Simulation summary

[WC] wurtzite BP (remark: doubtful: it includes the strain energy of another functional's geometry): energy difference ΔE with respect to the zincblende phase = 10.23 meV/atom
[DFT-r2SCAN] ZnSe (P6_3/mmc, No. 194): energy difference ΔE with respect to the zincblende phase = 334.9 meV/atom
[GFN1-xTB (tight binding)] B1 SiC: energy difference ΔE with respect to the zincblende phase = 842.2 meV/atom
[PBE+rVV10L] BN (P-6m2, No. 187): energy difference ΔE with respect to the zincblende phase = -15.73 meV/atom
[DFT-PBE] 4H-ZnS, started as P63mc: energy difference ΔE with respect to the zincblende phase = 1.44 meV/atom
[DFT-PBE] NaCl-type HgS (remark: doubtful: it includes the strain energy of another functional's geometry): energy difference ΔE with respect to the zincblende phase = 181.1 meV/atom
[DFT-r2SCAN] CdSe (P63/mmc): energy difference ΔE with respect to the zincblende phase = 138.9 meV/atom
[PW91] wurtzite CdTe (P63mc) (remark: doubtful: it includes the strain energy of another functional's geometry): energy difference ΔE with respect to the zincblende phase = 4.09 meV/atom